Computed values

crystal  symmetry  case  method  remark  result  experimental value
TaRuSb  F-43m  neutral Ta-on-Sb antisite, 24-atom cell  PBEsol  -  mean outward shift of the defect site's first shell of neighbours -0.091 Å; largest shift of a host atom 0.091 Å  -
FeCo2  P-3m1  Pt substituting for Fe, 25% Pt  PBEsol  -  density of states within about 0.4 eV of the Fermi level 1.095 states/eV per atom; spin polarisation near the Fermi level -49.14 %; net spin moment of the cell 20.95 μB; largest spin moment on one atom 2.425 μB  -
F8Mg3Zn  Pmmm, #47  aluminum atom occupying a magnesium lattice site (site 3 of 3), sublattice concentration 1/9  HSE06  -  theoretical widest gap near the Fermi level 6.968 eV; theoretical gap between filled and empty levels 0.000 eV  -
fluorite-type Al2Cu  -  silver atom occupying a copper lattice site, sublattice concentration 1/8  PBEsol  -  density of states within about 0.4 eV of the Fermi level 0.273 states/eV per atom  -
ZrHfBrCl5  Cm  -  rVV10  -  density of states within about 0.4 eV of the Fermi level 0.304 states/eV per atom  -
BeCdP4Sn2(100) surface  I-4, #82  t_film = 5.7 Å  PBE  -  electron affinity 3.74 eV  -
Fe2Ni(0001) surface  P-3m1, #164  t_film = 12.1 Å  PBEsol  -  surface energy 2.57 J/m²  -
HfW4Zr  F-43m, #216  neutral tungsten-on-hafnium antisite, 24-atom supercell, referenced to the pure elements  PET-OMat-S (machine-learned potential)  -  formation energy 1.54 eV  -
Mg3P2(111) surface  Pn-3m, #224  t_film = 3.5 Å  PBE+D3  -  ionization potential 3.95 eV  -
GeSiW(110) surface  I4mm, #107  t_film = 6.9 Å  rev-vdW-DF2  doubtful: it includes the strain energy of another functional's geometry  surface energy 2.13 J/m²  -
BiF6Na  Fm-3m, #225  -  r2SCAN  doubtful  theoretical smallest direct gap 3.626 eV  -
GeO4Si  C2, #5  -  PBE+D3(BJ)  -  formation energy -2.18 eV per atom  -
MoW6  C2/m, #12  -  r2SCAN  -  density of states within about 0.2 eV of the Fermi level 0.419 states/eV per atom  -
WMo2N3  P-6m2  (11-20) surface, 4.3 Å film  PBE  doubtful: it includes the strain energy of another functional's geometry  surface energy 1.97 J/m²  -
InAlSb2  R3m  Ge substituting for Al, 1 in 7  PBEsol  -  theoretical gap between filled and empty levels 0.000 eV  -
Heusler MnNi2Sb  Fm-3m, #225  germanium atom occupying an antimony lattice site, sublattice concentration 1/8  PBEsol  -  density of states within about 0.4 eV of the Fermi level 0.586 states/eV per atom; spin polarisation near the Fermi level -10.87 %; net spin moment of the cell 30.79 μB; largest spin moment on one atom 3.457 μB  -
rock-salt ScN  Fm-3m  (001) surface, 11.3 Å film  PBE  -  electron affinity 3.52 eV  -
CdPt3(111) surface  Pm-3m, #221  t_film = 11.5 Å  r2SCAN  -  mean distance to the nearest neighbour 2.799 Å; distance between the film's outermost nuclei 9.706 Å; shortest distance between two atoms 2.785 Å  -
GeN4SiSn(010) surface  P21/m, #11  t_film = 7.8 Å  PBE+D3(BJ)  -  electron affinity 5.25 eV  -
HfO4Sn(010) surface  P21/m, #11  t_film = 6.9 Å  revPBE  doubtful: it includes the strain energy of another functional's geometry  surface energy 0.86 J/m²  -
In6Te2SSe3  -  sheet  revPBE  -  theoretical band gap 1.41 eV  -
AlMg14Zn  Amm2, #38  -  PBEsol  -  density of states within about 0.4 eV of the Fermi level 0.398 states/eV per atom  -
Bi2Pt2ScY  P-4m2, #115  -  PET-OMat-S (machine-learned potential)  -  highest zone-centre vibration of the computed cell 205.8 cm⁻¹; energy of mixing from YPtBi and ScPtBi in the F-43m structure 7.961 meV/atom  -
c-Si  -  arsenic on a lattice site, sublattice concentration 1/54  WC  -  theoretical widest gap near the Fermi level 0.380 eV; theoretical gap between filled and empty levels 0.000 eV  undoped Si (adamantine, Fd-3m): band gap 1.12 eV (300 K)